Calculated properties

Crystal, Symmetry, System, Theory, Remark, Result
Tl2Cu2GeTe4(110) surface, Fmm2, 8.3 Å film, HSE06, -, calculated Eg^dir 1.586 eV
Cr2As, P4/nmm, "(100) surface, 7.0 Å film", LDA, -, net spin moment 0.71 μB per atom
TaSnPtS6, Cm, "two-dimensional structure, 1 layer", r2SCAN+rVV10, doubtful, work function 5.33 eV
In3GaAs4, Pmm2, "neutral Ga vacancy, 32-atom cell", PBEsol, -, calculated E_LUMO − E_HOMO 0.000 eV
α-V2O5, -, "Rh-on-vanadium substitution (Rh_{V}), 1 in 8", PBEsol, -, net spin magnetisation per cell 2 μ_B; highest spin moment of any atom 0.810 μ_B
TiTaCN(11-20) surface, R3m, 6.1 Å film, optB88-vdW, -, average DOS within approximately ±0.2 eV of the Fermi level 0.460 states/eV per atom
Pt2AgB(110) surface, P21/m, 12.5 Å film, HSEsol, -, work function 5.08 eV
L1₂-ordered Pt3Ag, -, -, PBEsol, -, average DOS within approximately ±0.4 eV of the Fermi level 0.882 states/eV per atom